According to PBE0-D3(BJ), the gas-phase reaction ZnH(NiPr2) → ZnH(NHiPr) + propene has an imaginary frequency of the transition state (absolute value) of 959 cm⁻¹, a r‡(C···H), breaking of 1.719 Å, a r‡(N···C), breaking of 1.550 Å and a N-H distance of the forming bond at the TS of 1.144 Å.